[PBE] (110)-oriented RuIrGaAl surface (space group P4mm), 6.3 Å film: calculated band gap = 0.0 eV
[HSE06@PBE] (100)-oriented RbTlO surface (space group P4/nmm), 12.7 Å film: calculated smallest direct gap = 1.871 eV
[PET-MAD-S 1.6 (machine-learned potential)] RbCu4S3 (space group P4/mmm), K substituting for Rb, 1 in 4: substitution energy = 0.0 eV
[PBE] Mg₂Zn₂SeTe₃ (space group Pmm2): volume = 30 Å³ per atom
[MACE-MPA-0 (machine-learned potential)] α-gallium germanium telluride, neutral interstitial Cu atom (Cuᵢ), 24-atom cell, from the pure elements (remark: doubtful: it includes the strain energy of another functional's geometry): defect formation energy = 0.8 eV
[PBE] In₃AsSb₂ (space group Cm), neutral Sb antisite on the As site (SbAs), 30-atom cell, from the pure elements: defect formation energy = 0.2 eV
[PBE] (112̄0)-oriented CdZnNF surface (space group P3m1), 8.5 Å film: electron affinity = 4.6 eV
[PBE] (101̄0)-oriented wurtzite cadmium sulfide surface, 3.6 Å film: electron affinity = 3.7 eV [measured: CdS (P63mc): electron affinity = 4.5 eV (n-type)]
[PBEsol] GaAlS₃ (space group Cm): volume = 19 Å³ per atom
[PET-OMat-S (machine-learned potential)] Co₂ZrSi₂ (space group I4/mmm): volume = 14 Å³ per atom
[PBEsol] magnesium metagermanate (MgGeO₃) (space group C2/m), (100)-oriented surface, 10.7 Å film: mean distance to the nearest neighbour = 1.872 Å, distance between the film's outermost nuclei = 9.512 Å, shortest distance between two atoms = 1.760 Å
[PBE] ScGa₂AlN₄ (space group Cm): mean electron mass = 0.36 electron masses
[LDA] boron subarsenide (B₆As) (space group R3̄m): calculated band gap = 2.6 eV [measured: band gap = 3.2 eV]
[PBE] (110)-oriented zinc-blende cadmium telluride surface (space group F4̄3m), 11.3 Å film: ionization potential = 5.3 eV [measured: ionisation energy = 5.78 eV ((110) face, photothreshold)]
[PET-OMat-S (machine-learned potential)] AgCuNiSn (space group F4̄3m): lowest optical phonon at the zone centre (negative if imaginary) = 124.1 cm⁻¹
[rigid-ion Morse (force field)] lithium iron(III) oxide (LiFeO₂) (space group I4₁/amd), (001)-oriented surface, 8.1 Å film: surface energy = 2.2 J/m²